According to r2SCAN+rVV10, Sn2SiS4 (P21/c) (remark: without LO-TO splitting) has a highest Γ-point phonon frequency of 553 cm⁻¹.
At the r²SCAN level, Al3BC (P63/mmc) (remark: without LO-TO splitting) shows a highest Γ-point phonon frequency of 850 cm⁻¹.
At the r2SCAN+U level, VB4O7 (Cmcm) (remark: without LO-TO splitting) shows a highest Γ-point phonon frequency of 1182 cm⁻¹.
At the r²SCAN level, BiAl2S4 (P4/nnc) (remark: without LO-TO splitting) shows a highest Γ-point phonon frequency of 528 cm⁻¹.
According to r²SCAN, Hg2ZnO3 (Cmc21) (remark: has imaginary modes; without LO-TO splitting) has a highest Γ-point phonon frequency of 522 cm⁻¹.
At the r²SCAN level, K2SnO2 (P212121) (remark: without LO-TO splitting) shows a highest Γ-point phonon frequency of 619 cm⁻¹.
According to r²SCAN, Sr2GeO4 (P21/c) (remark: without LO-TO splitting) has a highest Γ-point phonon frequency of 800 cm⁻¹.
At the r²SCAN level, CaTe2O5 (Pbcn) (remark: without LO-TO splitting) shows a highest Γ-point phonon frequency of 813 cm⁻¹.
According to r2SCAN+rVV10, CsCuS (Cmcm) (remark: without LO-TO splitting) has a highest Γ-point phonon frequency of 427 cm⁻¹.
According to r²SCAN, Mg2ZnO3 (Cmc21) (remark: without LO-TO splitting) has a highest Γ-point phonon frequency of 561 cm⁻¹.
At the r2SCAN+rVV10 level, Ba2Ag2SeS2 (C2/m) (remark: without LO-TO splitting) shows a highest Γ-point phonon frequency of 240 cm⁻¹.
According to r²SCAN, CaCuGeO4·H2O (P21/c) (remark: without LO-TO splitting) has a highest Γ-point phonon frequency of 3336 cm⁻¹.
According to r²SCAN, NaZnSiO3(OH) (P212121) (remark: without LO-TO splitting) has a highest Γ-point phonon frequency of 2894 cm⁻¹.
At the r²SCAN level, LaCo2Ge2 (I4/mmm) (remark: without LO-TO splitting) shows a highest Γ-point phonon frequency of 267 cm⁻¹.
According to r2SCAN+rVV10, monoclinic As2Se3 (P21/c) (remark: without LO-TO splitting) has a highest Γ-point phonon frequency of 282 cm⁻¹.
According to r2SCAN+rVV10, MnSnS3 (Pnma) (remark: without LO-TO splitting) has a highest Γ-point phonon frequency of 342 cm⁻¹.
At the PBEsol+U level, Gd3RuO7 (Cmcm) (remark: has imaginary modes; without LO-TO splitting) shows a highest Γ-point phonon frequency of 773 cm⁻¹.
According to r²SCAN, KZn(BH4)Cl2 (P21/m) (remark: has imaginary modes; without LO-TO splitting) has a highest Γ-point phonon frequency of 2560 cm⁻¹.
At the r2SCAN+rVV10 level, K3Y2ScS6 (C2/m) (remark: without LO-TO splitting) shows a highest Γ-point phonon frequency of 295 cm⁻¹.
According to r²SCAN, LiBa2Fe2N3 (C2/c) (remark: without LO-TO splitting) has a highest Γ-point phonon frequency of 616 cm⁻¹.
According to r2SCAN+U, Ni(BF4)F (C2/c) (remark: without LO-TO splitting) has a highest Γ-point phonon frequency of 1091 cm⁻¹.
At the r2SCAN+rVV10 level, MgCdTe2 (Pmn21) (remark: without LO-TO splitting) shows a highest Γ-point phonon frequency of 260 cm⁻¹.
At the r²SCAN level, Ca2MgRhO6 (C2/m) (remark: has imaginary modes; without LO-TO splitting) shows a highest Γ-point phonon frequency of 735 cm⁻¹.
At the r²SCAN level, Mg3CrN3 (Cmcm) (remark: has imaginary modes; without LO-TO splitting) shows a highest Γ-point phonon frequency of 846 cm⁻¹.